Computed values

a free-standing (112) film of 8 cation layers cut from tetragonal (P42/nmc) Hf0.5Zr0.5O2, indexed on a 3.6 × 3.6 × 5.2 Å cell, Hf and Zr in alternate planes, with 3 HCl taken up on each face per 37 Å² cell / r2SCAN+rVV10 (remark: not checked against measurements; it may have no barrier to the lower form; only metastable) / average bond length d_avg between surface OH and its 3 coordinating cations 2.28 Å / avg. OH Bader charge (at the surface, bound to 3 cations) -0.70 e / ⟨M–H2O⟩ bond length for surface H2O on 1 metal center 2.17 Å / average q_Bader of surface H2O bound to 1 cation 0.01 e